First-principles data

Formula & Symmetry & System & Method & Remark & Result \\
\hline
rhombohedral BaTiO3 & R3m & interstitial Co & DD-RSH-CAM & a lower state may be missing; this method missed its lab check on levels & E_ZPL (electron capture, initial charge +3) 3.21 eV; relaxation energy for electron capture in charge state +3 1.41 eV; mean phonon energy ħω for electron capture at q = +3 81 meV; lower bound on the electron–phonon coupling strength (Huang–Rhys S) for electron capture at defect charge +3 17.4; classical barrier for electron capture by multiphonon emission at a center of charge +3 0.57 eV; emission peak energy for radiative electron capture in charge state +3 1.80 eV \\
antimonselite (Sb2Se3) & - & tantalum at an interstitial site (Ta_i) & r²SCAN+rVV10 with HSE06 band edges & a lower state may be missing; an unsure finite-size correction & zero-phonon line energy E_ZPL for capture of a hole by the defect with charge +4 0.80 eV \\
Al7BN8 & Cm & platinum substituting for boron (PtB), atomically ordered alloy & r²SCAN with HSE06 band edges & - & E_ZPL (electron capture, initial charge 0) 2.61 eV; relaxation energy for electron capture in charge state 0 0.65 eV; mean phonon energy ħω for electron capture at q = 0 77 meV; lower bound on the electron–phonon coupling strength (Huang–Rhys S) for electron capture at defect charge 0 8.4; classical barrier for electron capture by multiphonon emission at a center of charge 0 1.48 eV; full width at half maximum of the emission band at 300 K for electron capture at charge 0 0.55 eV \\
B-Nb2O5 & - & gold substituting for niobium (AuNb) & r²SCAN with HSE06 band edges & - & zero-phonon line energy E_ZPL for capture of a hole by the defect with charge -2 2.23 eV; Franck–Condon shift for hole capture at charge -2 0.86 eV; avg. phonon energy (h⁺ capture at q = -2) 64 meV; Huang–Rhys factor S (lower bound, hole capture, q = -2) 13.4; ΔE_b (classical, nonradiative hole capture, q = -2) 0.54 eV; full width at half maximum of the emission band at 300 K for hole capture at charge -2 0.60 eV \\
ordered AlSb0.125As0.875 & F-43m & hafnium substituting for aluminum (HfAl), ordered-alloy host, Wyckoff position 16e, coordinated by 4 As atoms (mean bond length 2.48 Å) & r²SCAN with HSE06 band edges + a polaron self-interaction correction & this method missed its lab check on levels & zero-phonon line energy E_ZPL for capture of a hole by the defect with charge 0 1.36 eV; Franck–Condon shift for hole capture at charge 0 0.09 eV; full width at half maximum of the emission band at 300 K for hole capture at charge 0 0.16 eV \\
anatase (TiO2) & - & gadolinium substituting for titanium (GdTi) & r²SCAN with HSE06 band edges & this method missed its lab check on levels & E_ZPL (electron capture, initial charge 0) 2.75 eV; relaxation energy for electron capture in charge state 0 1.30 eV; mean phonon energy ħω for electron capture at q = 0 55 meV; lower bound on the electron–phonon coupling strength (Huang–Rhys S) for electron capture at defect charge 0 23.5; classical barrier for electron capture by multiphonon emission at a center of charge 0 0.40 eV; full width at half maximum of the emission band at 300 K for electron capture at charge 0 0.71 eV \\
2H-MoTe2 & P6_3/mmc & aluminum at an interstitial site (Al_i) & DD-RSH-CAM & a lower state may be missing; may be too deep; this method missed its lab check on levels & E_ZPL (electron capture, initial charge 0) 0.72 eV; relaxation energy for electron capture in charge state 0 0.04 eV; emission peak energy for radiative electron capture in charge state 0 0.68 eV; full width at half maximum of the emission band at 300 K for electron capture at charge 0 0.11 eV \\
ordered Ga0.25Al0.75P & P-43m & oxygen substituting for phosphorus (OP), atomically ordered alloy & HSE06 hybrid DFT & a charge may not be stable; this method missed its lab check on levels & zero-phonon line energy E_ZPL for capture of a hole by the defect with charge 0 1.65 eV; Franck–Condon shift for hole capture at charge 0 0.55 eV; avg. phonon energy (h⁺ capture at q = 0) 33 meV; Huang–Rhys factor S (lower bound, hole capture, q = 0) 16.5; ΔE_b (classical, nonradiative hole capture, q = 0) 0.55 eV; photoluminescence peak energy for radiative recombination of a valence-band hole with the defect in charge state 0 1.10 eV \\
ordered Ga0.125Al0.875N & Cm & niobium substituting for gallium (NbGa), atomically ordered alloy & r²SCAN with HSE06 band edges & - & zero-phonon line energy E_ZPL for capture of a hole by the defect with charge +1 2.87 eV; Franck–Condon shift for hole capture at charge +1 0.83 eV; avg. phonon energy (h⁺ capture at q = +1) 86 meV; Huang–Rhys factor S (lower bound, hole capture, q = +1) 9.7; ΔE_b (classical, nonradiative hole capture, q = +1) 1.24 eV; full width at half maximum of the emission band at 300 K for hole capture at charge +1 0.65 eV \\
ordered Mg0.5Zn0.5Se & P-4m2 & boron at an interstitial site (B_i), atomically ordered alloy & DD-RSH-CAM & a lower state may be missing; this method missed its lab check on levels & zero-phonon line energy E_ZPL for capture of a hole by the defect with charge 0 2.66 eV; Franck–Condon shift for hole capture at charge 0 1.13 eV; photoluminescence peak energy for radiative recombination of a valence-band hole with the defect in charge state 0 1.53 eV; full width at half maximum of the emission band at 300 K for hole capture at charge 0 0.61 eV \\
cubic La2O3 & Ia-3 & silicon substituting for oxygen (SiO) & r²SCAN with HSE06 band edges & an unsure finite-size correction & E_ZPL (electron capture, initial charge +6) 2.54 eV; relaxation energy for electron capture in charge state +6 0.71 eV; mean phonon energy ħω for electron capture at q = +6 44 meV; lower bound on the electron–phonon coupling strength (Huang–Rhys S) for electron capture at defect charge +6 16.1; classical barrier for electron capture by multiphonon emission at a center of charge +6 1.17 eV; full width at half maximum of the emission band at 300 K for electron capture at charge +6 0.50 eV \\
rutile GeO2 & P4_2/mnm, tetragonal & substitutional Gd on the Ge site & HSE06 hybrid DFT & not checked against measurements & E_ZPL (electron capture, initial charge 0) 3.37 eV; relaxation energy for electron capture in charge state 0 1.28 eV; mean phonon energy ħω for electron capture at q = 0 60 meV; lower bound on the electron–phonon coupling strength (Huang–Rhys S) for electron capture at defect charge 0 21.5; classical barrier for electron capture by multiphonon emission at a center of charge 0 0.85 eV; emission peak energy for radiative electron capture in charge state 0 2.09 eV \\
Ga3AlP4 & P-43m & Mo on Ga's site, an ordered alloy & HSE06 hybrid DFT & - & E_ZPL (electron capture, initial charge +1) 1.26 eV; relaxation energy for electron capture in charge state +1 0.09 eV; emission peak energy for radiative electron capture in charge state +1 1.17 eV; full width at half maximum of the emission band at 300 K for electron capture at charge +1 0.16 eV \\
AlSb & - & vanadium substituting for aluminum & HSE06 hybrid DFT & this method missed its lab check on levels & zero-phonon line energy E_ZPL for capture of a hole by the defect with charge -1 0.95 eV; Franck–Condon shift for hole capture at charge -1 0.16 eV; avg. phonon energy (h⁺ capture at q = -1) 26 meV; Huang–Rhys factor S (lower bound, hole capture, q = -1) 6.2; ΔE_b (classical, nonradiative hole capture, q = -1) 0.97 eV; photoluminescence peak energy for radiative recombination of a valence-band hole with the defect in charge state -1 0.79 eV \\
zircon (ZrSiO4) & - & cobalt at an interstitial site (Co_i) & DD-RSH-CAM & a lower state may be missing; this method missed its lab check on levels & zero-phonon line energy E_ZPL for capture of a hole by the defect with charge +1 5.23 eV; Franck–Condon shift for hole capture at charge +1 1.15 eV; avg. phonon energy (h⁺ capture at q = +1) 74 meV; Huang–Rhys factor S (lower bound, hole capture, q = +1) 15.5; ΔE_b (classical, nonradiative hole capture, q = +1) 3.62 eV; photoluminescence peak energy for radiative recombination of a valence-band hole with the defect in charge state +1 4.08 eV \\
ferroelectric LiTaO3 & R3c & In on Ta's site & r²SCAN with HSE06 band edges & - & E_ZPL (electron capture, initial charge +2) 3.86 eV; relaxation energy for electron capture in charge state +2 3.16 eV; mean phonon energy ħω for electron capture at q = +2 47 meV; lower bound on the electron–phonon coupling strength (Huang–Rhys S) for electron capture at defect charge +2 66.8; classical barrier for electron capture by multiphonon emission at a center of charge +2 0.04 eV \\
monoclinic As2Se3 & P21/c & Re on As's site, on the 4e site with 3 Se neighbours at a mean 2.43 Å & DD-RSH-CAM & a lower state may be missing & E_ZPL (electron capture, initial charge +1) 1.17 eV; relaxation energy for electron capture in charge state +1 0.30 eV; mean phonon energy ħω for electron capture at q = +1 10 meV; lower bound on the electron–phonon coupling strength (Huang–Rhys S) for electron capture at defect charge +1 29.5; classical barrier for electron capture by multiphonon emission at a center of charge +1 0.64 eV; emission peak energy for radiative electron capture in charge state +1 0.87 eV \\
α-Ga2O3 & - & palladium at an interstitial site (Pd_i) & r²SCAN with HSE06 band edges & a lower state may be missing; an unsure finite-size correction & E_ZPL (electron capture, initial charge +3) 2.56 eV; relaxation energy for electron capture in charge state +3 1.22 eV; mean phonon energy ħω for electron capture at q = +3 72 meV; lower bound on the electron–phonon coupling strength (Huang–Rhys S) for electron capture at defect charge +3 16.8; classical barrier for electron capture by multiphonon emission at a center of charge +3 0.37 eV; full width at half maximum of the emission band at 300 K for electron capture at charge +3 0.74 eV \\
ordered GeSe0.75S0.25 & P-1 & iridium substituting for germanium (IrGe), ordered alloy, host site 2i (neighbors: 1 × S, 2 × Se, ⟨d⟩ = 2.53 Å) & HSE06 hybrid DFT & a charge may not be stable & E_ZPL (electron capture, initial charge +1) 0.78 eV; relaxation energy for electron capture in charge state +1 0.31 eV; mean phonon energy ħω for electron capture at q = +1 22 meV; lower bound on the electron–phonon coupling strength (Huang–Rhys S) for electron capture at defect charge +1 14.2; classical barrier for electron capture by multiphonon emission at a center of charge +1 0.18 eV; emission peak energy for radiative electron capture in charge state +1 0.48 eV \\
CdTe & - & zirconium substituting for cadmium (ZrCd) & r²SCAN+rVV10 with HSE06 band edges & - & zero-phonon line energy E_ZPL for capture of a hole by the defect with charge +1 0.89 eV; Franck–Condon shift for hole capture at charge +1 0.25 eV; avg. phonon energy (h⁺ capture at q = +1) 17 meV; Huang–Rhys factor S (lower bound, hole capture, q = +1) 14.9; ΔE_b (classical, nonradiative hole capture, q = +1) 0.41 eV; full width at half maximum of the emission band at 300 K for hole capture at charge +1 0.27 eV \\
InAl3P4 & P-43m & Ti on In's site, an ordered alloy & r²SCAN with HSE06 band edges & this method missed its lab check on levels & zero-phonon line energy E_ZPL for capture of a hole by the defect with charge 0 1.23 eV; Franck–Condon shift for hole capture at charge 0 0.18 eV; avg. phonon energy (h⁺ capture at q = 0) 44 meV; Huang–Rhys factor S (lower bound, hole capture, q = 0) 4.0; ΔE_b (classical, nonradiative hole capture, q = 0) 1.56 eV; full width at half maximum of the emission band at 300 K for hole capture at charge 0 0.25 eV \\
molybdenite (MoS2) & P6_3/mmc & carbon substituting for sulfur (CS) & HSE06 hybrid DFT & - & E_ZPL (electron capture, initial charge 0) 0.69 eV; classical barrier for electron capture by multiphonon emission at a center of charge 0 0.85 eV; emission peak energy for radiative electron capture in charge state 0 0.59 eV \\
Zn2SnO4 & P4122 & Ba on Zn's site, on the 4c site with 4 O neighbours at a mean 1.99 Å & DD-RSH-CAM & - & E_ZPL (electron capture, initial charge +1) 3.57 eV; relaxation energy for electron capture in charge state +1 1.04 eV; mean phonon energy ħω for electron capture at q = +1 58 meV; lower bound on the electron–phonon coupling strength (Huang–Rhys S) for electron capture at defect charge +1 17.9; classical barrier for electron capture by multiphonon emission at a center of charge +1 1.54 eV; emission peak energy for radiative electron capture in charge state +1 2.53 eV \\
ordered AlSb0.75As0.25 & P-43m & nickel at an interstitial site (Ni_i), atomically ordered alloy & r²SCAN+rVV10 with HSE06 band edges & a lower state may be missing; a charge may not be stable & E_ZPL (electron capture, initial charge +1) 1.14 eV; relaxation energy for electron capture in charge state +1 0.67 eV; full width at half maximum of the emission band at 300 K for electron capture at charge +1 0.44 eV \\